Simulation summary

When MgBeZn2Se4 [#156] is calculated with r2SCAN+D3(BJ)-ATM, the lowest Γ-point phonon frequency excluding acoustic modes (imaginary reported as negative) is 43.06 cm-1, the average ε∞ is 5.557, the directionally averaged long-wavelength refractive index is 2.357 and the birefringence n∥ − n⊥ relative to the optic axis is 0.010.
We ran PET-OMat-S (machine-learned potential) on ZrPd3 [#221] and found that its lowest Γ-point phonon frequency excluding acoustic modes (imaginary reported as negative) is 131.2 cm-1.
We ran HSE06 on Ba2IrZnO6 [Fm-3m] (at 3 GPa) (remark: not the ground state) and found that its lowest Γ-point phonon frequency excluding acoustic modes (imaginary reported as negative) is 119.5 cm-1.
When InGa2N2As [#44] (under biaxial strain of +1.5% in the (001) plane, other dimensions fixed) is calculated with r2SCAN, the lowest Γ-point phonon frequency excluding acoustic modes (imaginary reported as negative) is 74.12 cm-1.
We ran PET-MAD-S 1.6 (machine-learned potential) on CuAlSiSe4 [#82] and found that its lowest Γ-point phonon frequency excluding acoustic modes (imaginary reported as negative) is 72.30 cm-1, its orientation-averaged phonon thermal conductivity at room temperature is 5.683 W m⁻¹ K⁻¹, its in-plane (⊥ c) lattice thermal conductivity at room temperature is 5.282 W m⁻¹ K⁻¹, its lattice thermal conductivity κL along c at room temperature is 6.486 W m⁻¹ K⁻¹ and its average lattice thermal conductivity of the isotopically pure crystal at room temperature is 5.770 W m⁻¹ K⁻¹.
When LiTaPtHg [#216] is calculated with HSE12s, the lowest Γ-point phonon frequency excluding acoustic modes (imaginary reported as negative) is 127.8 cm-1.
We ran r2SCAN on Fr3At2IBr3Cl3 [#8] and found that its lowest Γ-point phonon frequency excluding acoustic modes (imaginary reported as negative) is 25.56 cm-1, its average ε∞ is 3.418 and its directionally averaged long-wavelength refractive index is 1.849.
When Sr2AuO2Br [#166] (with the lattice vectors of Ba2AuO2Br) is calculated with r2SCAN, the lowest Γ-point phonon frequency excluding acoustic modes (imaginary reported as negative) is 41.37 cm-1, the average ε∞ is 3.354, the directionally averaged long-wavelength refractive index is 1.831 and the birefringence n∥ − n⊥ relative to the optic axis is 0.035.
When TaNiGa [F-43m] (+2% biaxial strain in the (001) plane) is calculated with PET-OMat-S (machine-learned potential), the lowest Γ-point phonon frequency excluding acoustic modes (imaginary reported as negative) is 180.9 cm-1.
We ran r2SCAN on MgScNO [#51] and found that its lowest Γ-point phonon frequency excluding acoustic modes (imaginary reported as negative) is 130.8 cm-1, its orientation-averaged phonon thermal conductivity at room temperature is 37.74 W m⁻¹ K⁻¹ and its average lattice thermal conductivity of the isotopically pure crystal at room temperature is 38.43 W m⁻¹ K⁻¹.
We ran optB88-vdW on IrRhZnAl [#216] and found that its lowest Γ-point phonon frequency excluding acoustic modes (imaginary reported as negative) is 166.6 cm-1.
We ran PBEsol on 4H hexagonal Ag and found that its lowest Γ-point phonon frequency excluding acoustic modes (imaginary reported as negative) is 52.91 cm-1.
When LiTaO3 [#12] is calculated with PBEsol, the lowest Γ-point phonon frequency excluding acoustic modes (imaginary reported as negative) is -25.47 cm-1, the average ε∞ is 4.133 and the directionally averaged long-wavelength refractive index is 2.033. In experiments on LiTaO3 (R3c), the electronic permittivity is 4.53 (single crystal, along c, 300 K, infrared reflectivity fit) and the refractive index is 2.18 (at 633 nm, zero field).
When Zn2SiSeS3 [#1] is calculated with PBEsol, the lowest Γ-point phonon frequency excluding acoustic modes (imaginary reported as negative) is 90.21 cm-1.
We ran PBEsol on NaGaPH [P3m1] and found that its lowest Γ-point phonon frequency excluding acoustic modes (imaginary reported as negative) is 115.8 cm-1, its average ε∞ is 7.112, its directionally averaged long-wavelength refractive index is 2.667 and its birefringence n∥ − n⊥ relative to the optic axis is -0.535.
We ran PET-OMat-S (machine-learned potential) on PbCdSn2Te4 [#10] (-2.4% uniaxial deformation along [001], cell otherwise fixed) and found that its lowest Γ-point phonon frequency excluding acoustic modes (imaginary reported as negative) is 16.73 cm-1.